We ran r²SCAN+U on YBi2FeO6 (R3) and found that its net spin moment is 0.00 μ_B/atom.
When CsKFe2Cl8 (C2/m) is calculated with r²SCAN+U+rVV10, the splitting between the top valence band and the next same-spin band is 0.04 eV.